Compound	Symmetry	System	Functional	E_form [eV]
ordered Sn0.125Ge0.875	I-42m	neutral Sn on the Ge site (site 2 of 3), in the tin-rich limit, using a cell of 32 atoms	PET-OMAD-S (machine-learned potential)	0.22